Simulation summary

r2SCAN on r2SCAN+rVV10 geometries predicts that the reaction Si-O + HF → Si-F + H-O of one molecule with one Si-O bond in amorphous SiO2 (mean over 3 typical bonds) (remark: the same calculation in r2SCAN+rVV10 missed its lab check on reaction energies; a learned potential made the glass) has an energy of reaction from the separated gas molecule and glass, negative when energetically favored of 0.37 eV. r2SCAN+rVV10//rev-vdW-DF2 gives the reaction Ru(C2H5)(Cp)* → Ru(Cp)* + C2H5* on Ru(10-11) (remark: this method puts whole depositions too far uphill) a reaction energy with each species adsorbed separately of -0.47 eV. RPBE//rev-vdW-DF2 gives CH3N(CH3)CH2C(CH2)O(a) → CH3N(CH2)CH2C(CH2)O(a) + H(a) on the Cu(111) facet (remark: not checked against measurements) a reaction energy with each species adsorbed separately of 0.93 eV. HSE06-D3(BJ)//r2SCAN+rVV10 gives the reaction O-H* + Si2H6 → O-SiH3* + SiH4 on a-Si2N2O (NH2: 1.7 nm⁻², OH: 3.4 nm⁻², NH: 3.4 nm⁻²) (supercell area of 1.18 nm²) (remark: not checked against measurements; its edge-sharing tetrahedra may be unusually reactive; one patch of a glass that a learned potential made; the slab has a lower form) a reaction energy to the adsorbed products, relative to the separated reactants of -1.31 eV, an E(separated products) − E(separated reactants) of -1.00 eV and a desorption energy E_des of the gas-phase product of 0.31 eV. r2SCAN+rVV10//rev-vdW-DF2 gives the reaction Al(CH3)3F* + TaF4* → Al(CH3)2F* + Ta(CH3)F4* on the Al-terminated Al3Ta(110) surface (remark: this method puts whole depositions too far uphill) a reaction energy with each species adsorbed separately of -0.67 eV. optB88-vdW//rev-vdW-DF2 gives the reaction cyclo[C(CCH2)CCHCHCH]* → cyclo[CCCHCHCH]* + CH2C* on Ru/Si-terminated CsCl-type RuSi(110) (remark: not checked against measurements) a reaction energy with each species adsorbed separately of 0.99 eV. rev-vdW-DF2//r2SCAN+rVV10 gives the reaction N-H* + GeCl4 → N-GeCl3* + HCl on amorphous Si3N4 with 4.3 NH2 and 4.3 NH per nm² (1.16 nm² cell) (remark: not checked against measurements; its edge-sharing tetrahedra may be unusually reactive; one patch of a glass that a learned potential made; the adsorbed by-product has given its proton to another atom; the slab has a lower form) a reaction energy to the adsorbed products, relative to the separated reactants of -0.37 eV and a desorption energy E_des of the gas-phase product of 0.34 eV. optB88-vdW//rev-vdW-DF2 predicts that bond scission in SiH2Cl2* yielding SiH2Cl* + Cl* on TiSi2(111) (Strukturbericht C54, Si-terminated, 8.8 preadsorbed Si* per nm²) (A = 1.36 nm²) (remark: not checked against measurements) has a reaction energy with each species adsorbed separately of -0.36 eV. optB88-vdW//rev-vdW-DF2 gives the dissociation of SiIN(C(CH3)(NCH(CH3)2))(CH(CH3)2)* into SiN(C(CH3)(NCH(CH3)2))(CH(CH3)2)* and I* on Co/Si-terminated CoSi(100) (remark: not checked against measurements) a reaction energy with each species adsorbed separately of 0.13 eV. optB88-vdW//rev-vdW-DF2 gives the elementary step SiIOH* + * → SiOH* + I* on tetragonal WSi2(112) with Si termination (remark: not checked against measurements) a reaction energy with each species adsorbed separately of -0.11 eV. r2SCAN+rVV10 predicts that the reaction Si-H* + Si(nPr)(OMe)3 → Si-OMe* + SiH(nPr)(OMe)2 (Si(nPr)(OMe)3 = trimethoxy(propyl)silane) on Si(100)-(2×1) with H-Si-Si-H surface dimers (one H per dimer atom) (supercell area of 1.18 nm²) (remark: not checked against measurements) has a reaction energy to the adsorbed products, relative to the separated reactants of -0.08 eV, an E(separated products) − E(separated reactants) of 0.34 eV and a desorption energy E_des of the gas-phase product of 0.42 eV. RPBE//r2SCAN+rVV10 gives the reaction O-H* + MoOCl4 → O-MoCl4(OH)* on TiN(111) with θ(O) = 1 at the next N sites and θ(H) = 1/3 on top of the O (supercell area of 0.93 nm²) (remark: not checked against measurements) a reaction energy to the adsorbed products, relative to the separated reactants of -0.23 eV. RPBE//rev-vdW-DF2 predicts that SiF3I(ads) → SiF3(ads) + I(ads) on Si-terminated TaSi2(10-12) (remark: not checked against measurements; the surface itself rearranges) has a reaction energy with each species adsorbed separately of -0.78 eV. RPBE//rev-vdW-DF2 gives cleavage of hydrogen from surface-bound CH2NH, with CHNH and H both staying adsorbed, on θ-CuAl2(001) terminated by aluminum (remark: not checked against measurements) a reaction energy with each species adsorbed separately of 0.85 eV. HSE06-D3(BJ)//r2SCAN+rVV10 predicts that the reaction NH3(g) → NH2* + H* (dissociative adsorption) at neighbouring atoms of two dimers in one row (bare Ge and bare Ge) on 2×1-reconstructed clean Si(001) (surface supercell of 2.36 nm²) (remark: not checked against measurements; a state with two lone dangling bonds may have a lower, spin-polarized form) has a reaction energy from separated reactants to product of -0.85 eV. rev-vdW-DF2 predicts that CH2C(C)OH(a) → CHC(C)OH(a) + H(a) on the Ir(211) facet (remark: not checked against measurements) has a reaction energy with each species adsorbed separately of -0.85 eV. rev-vdW-DF2 gives the fragmentation of adsorbed Al(CH3)Cl into AlCl and CH3 adspecies on Al-terminated Al3Ti(110) (remark: this method puts whole depositions too far uphill) a reaction energy with each species adsorbed separately of 0.51 eV. r2SCAN+rVV10//rev-vdW-DF2 predicts that SiClCH2CHCH2_ad → SiCH2CHCH2_ad + Cl_ad on δ-Ni2Si (100) (Ni-terminated, axes b < a < c) (remark: not checked against measurements) has a reaction energy with each species adsorbed separately of -0.29 eV. rev-vdW-DF2 gives the reaction Mo((CH3)3CN)(NH)* → Mo((CH3)3CN)* + NH* on Mo/N-terminated β-Mo2N(001) (remark: this method puts whole depositions too far uphill; the program warned about an electronic state) a reaction energy with each species adsorbed separately of 0.88 eV. HSE06-D3(BJ)//r2SCAN+rVV10 predicts that the etch step *AlF2 + *O + HF(g) + H2O(g) → *AlF2-F + *O-H + H2O(g) (HF splitting its H-F bond over AlF2 and O, with H2O as the proton's relay) on amorphous Al2O3 with 7.2 × 10¹⁴ F atoms/cm² (Al site starting with two Al–F bonds (1.65, 1.72 Å) and two Al–O bonds (1.79, 1.82 Å), 1.11 nm² periodic cell) (remark: not checked against measurements; one patch of a glass that a learned potential made; one site of one small amorphous model; other bonds change too; the surface is metastable, as it has a lower form) has a net energy change from isolated reactants to isolated products of -0.59 eV, a net energy change from separated reactants to separated products at the best site located of -1.94 eV and a reaction energy ΔEr (free reactants to adsorbed products, desorption excluded) of -1.52 eV. rev-vdW-DF2//r2SCAN+rVV10 gives the reaction [C5H13O2Si]* + Mo(CO)6 → [C5H13O2Si]Mo(CO)5* + CO at a full inhibitor layer of trimethoxy(propyl)silane (bound by Si(nPr)(OMe)3 → SiC5H13O2* + CH2O* + ½ H2; 2.0 per nm²) on bare W(110) surface (supercell area of 1.48 nm²) (remark: not checked against measurements; the separated products may be too high) an E(separated products) − E(separated reactants) of 1.32 eV. r2SCAN+rVV10//rev-vdW-DF2 predicts that C2H2* decomposition to 2 CH* over Si-terminated IrSi(011) in the b < a < c axis convention (remark: not checked against measurements) has a reaction energy with each species adsorbed separately of 1.54 eV. r2SCAN+rVV10//rev-vdW-DF2 predicts that AlClF* dissociation to AlF* + Cl* on the (110) face of the γ phase of TiAl, Al-terminated (remark: this method puts whole depositions too far uphill; the slab's lower magnetic state isn't used) has a reaction energy with each species adsorbed separately of 0.48 eV. r2SCAN+rVV10//rev-vdW-DF2 gives the elementary step IrCl(CO)* → Ir(CO)* + Cl* at the Al/Ir-terminated (110) surface of IrAl (remark: this method puts whole depositions too far uphill) a reaction energy with each species adsorbed separately of 0.43 eV.